DFT results

## tetragonal Zn5Cu4 (space group I4/mmm, tetragonal)
DFT-PBEsol results
electronic density of states near the Fermi level (within about 0.2 eV): 0.212 states/eV per atom

## monoclinic AlCu4WTi2 (space group P2_1/m, monoclinic), (010) surface plane, d_slab = 6.7 Å
DFT-HSE06 results
electronic density of states near the Fermi level (within about 0.2 eV): 0.427 states/eV per atom

## Pd7CuP2 (space group I4/mmm), (100) surface, 5.8 Å film
DFT-PBEsol results
remark: doubtful
electronic density of states near the Fermi level (within about 0.2 eV): 0.401 states/eV per atom

## SrPdP (space group P63/mmc), (11-20) surface, 8.2 Å film
r²SCAN+SOC results
electronic density of states near the Fermi level (within about 0.2 eV): 0.626 states/eV per atom

## monoclinic Co2MnSe6 (space group C2/m, monoclinic), two-dimensional crystal, 1 ML
DFT-HSE06 results
electronic density of states near the Fermi level (within about 0.2 eV): 0.277 states/eV per atom
near-EF spin polarization: 8.27 %
largest on-site spin moment: 3.548 μ_B

## tetragonal LaCaSe2 (space group I4_1/amd, tetragonal), (001) surface plane, d_slab = 8.9 Å
DFT-r2SCAN results
remark: doubtful: the k-mesh, or the interpolation on it, may be too coarse
electronic density of states near the Fermi level (within about 0.2 eV): 0.310 states/eV per atom

## rhombohedral ordered Y2AgIn0.5Ga0.5 (space group R-3m, rhombohedral)
DFT-PBEsol results
electronic density of states near the Fermi level (within about 0.2 eV): 0.874 states/eV per atom
isotropic shear modulus μ (Hill approximation): 30.18 GPa
VRH-averaged elastic modulus E: 79.54 GPa
c11: 115.7 GPa
c12: 57.67 GPa
c13: 44.74 GPa

## tetragonal IrFe5 (space group P4/mmm, tetragonal)
DFT-PBEsol results
electronic density of states near the Fermi level (within about 0.2 eV): 1.062 states/eV per atom
near-EF spin polarization: 12.38 %
largest on-site spin moment: 2.285 μ_B

## tetragonal ZnAgAuPt (space group P4mm, tetragonal), (110) surface plane, d_slab = 4.1 Å
optB88-vdW results
remark: doubtful
electronic density of states near the Fermi level (within about 0.2 eV): 0.495 states/eV per atom

## monoclinic TaCs2F2Br4 (space group C2/m, monoclinic), (110) surface plane, d_slab = 6.1 Å
WC results
electronic density of states near the Fermi level (within about 0.2 eV): 0.571 states/eV per atom

## orthorhombic Zn4YCa (space group Immm, orthorhombic), (100) surface plane, d_slab = 6.6 Å
EV93 results
electronic density of states near the Fermi level (within about 0.2 eV): 0.861 states/eV per atom

## tetragonal PtRh2 (space group I4/mmm, tetragonal)
DFT-r2SCAN results
electronic density of states near the Fermi level (within about 0.2 eV): 1.501 states/eV per atom
average Fermi velocity: 4.469 10⁵ m/s

## HfZr2TiN4 (space group C2/m), (010) surface, 7.9 Å film
SOGGA results
electronic density of states near the Fermi level (within about 0.2 eV): 0.471 states/eV per atom

## AlB2, slab cut parallel to the (10-11) plane, approximately 10 Å thick
DFT (LDA) results
electronic density of states near the Fermi level (within about 0.2 eV): 0.100 states/eV per atom

## Hf2YN3, slab cut parallel to the (11-20) plane, slab thickness of about 10 Å, indexed in the ordered cell, Y atoms nearest the surface replaced with La
DFT-PBEsol results
electronic density of states near the Fermi level (within about 0.2 eV): 0.441 states/eV per atom

## hexagonal ordered Zr0.5Ti0.5B2 (space group P6/mmm, hexagonal), (11-20) surface plane, d_slab = 7.7 Å
DFT (LDA) results
electronic density of states near the Fermi level (within about 0.2 eV): 0.477 states/eV per atom

## rhombohedral AlCu2PtSc4 (space group R-3m, rhombohedral)
DFT (LDA) results
electronic density of states near the Fermi level (within about 0.2 eV): 0.760 states/eV per atom

## LaPdCd (space group P-62m), (10-10) surface, 6.6 Å film
r²SCAN+D3(BJ)-ATM+SOC results
electronic density of states near the Fermi level (within about 0.2 eV): 0.768 states/eV per atom

## monoclinic Ga4Ni2Ca3 (space group C2/m, monoclinic), (010) surface plane, d_slab = 6.4 Å
DFT-PBEsol results
electronic density of states near the Fermi level (within about 0.2 eV): 0.736 states/eV per atom

## monoclinic Cu7Pd3 (space group C2/m, monoclinic), (100) surface plane, d_slab = 6.4 Å
DFT-r2SCAN results
remark: doubtful
electronic density of states near the Fermi level (within about 0.2 eV): 0.311 states/eV per atom

## Mg3RhGa2 (space group Immm)
HISS results
electronic density of states near the Fermi level (within about 0.2 eV): 0.335 states/eV per atom

## rhombohedral ordered W0.625Mo0.375 (space group R32, rhombohedral)
HISS results
remark: doubtful
electronic density of states near the Fermi level (within about 0.2 eV): 0.279 states/eV per atom

## cubic PdScMg2 (space group F-43m, cubic), (110) surface plane, d_slab = 7.1 Å
r²SCAN+rVV10 results
electronic density of states near the Fermi level (within about 0.2 eV): 0.788 states/eV per atom

## tetragonal AgAuLaGe2 (space group I-4m2, tetragonal), (100) surface plane, d_slab = 4.4 Å
HISS results
electronic density of states near the Fermi level (within about 0.2 eV): 0.329 states/eV per atom

## trigonal AuPt2Sr6 (space group P-31m, trigonal), (11-20) surface plane, d_slab = 14.8 Å
DFT-HSE06 results
remark: doubtful
electronic density of states near the Fermi level (within about 0.2 eV): 0.415 states/eV per atom

## monoclinic Sn5Se5S (space group C2/m, monoclinic), (010) surface plane, d_slab = 8.7 Å
DFT-r2SCAN results
electronic density of states near the Fermi level (within about 0.2 eV): 0.337 states/eV per atom

## cubic SnRa2 (space group Fm-3m, cubic), (111) surface plane, d_slab = 14.7 Å
DFT-PBEsol results
electronic density of states near the Fermi level (within about 0.2 eV): 0.511 states/eV per atom

## orthorhombic GaSc2Te (space group Cmcm, orthorhombic), (010) surface plane, d_slab = 11.0 Å
DFT-PBEsol results
electronic density of states near the Fermi level (within about 0.2 eV): 0.853 states/eV per atom

## rhombohedral Al4CoRh2Ir (space group R-3m, rhombohedral), (10-10) surface plane, d_slab = 6.0 Å
r²SCAN+rVV10 results
electronic density of states near the Fermi level (within about 0.2 eV): 0.335 states/eV per atom
near-EF spin polarization: -22.70 %
largest on-site spin moment: 1.432 μ_B

## TaNbWMo3 (space group P21/m), (100) surface, 13.5 Å film
r²SCAN+SOC results
remark: doubtful
electronic density of states near the Fermi level (within about 0.2 eV): 0.609 states/eV per atom

## tetragonal AlZn5Ag4 (space group P4/mmm, tetragonal), (110) surface plane, d_slab = 7.9 Å
DFT-r2SCAN results
electronic density of states near the Fermi level (within about 0.2 eV): 0.312 states/eV per atom

## TaW (space group Fd-3m), (311) surface, 3.9 Å film
DFT-r2SCAN results
electronic density of states near the Fermi level (within about 0.2 eV): 1.126 states/eV per atom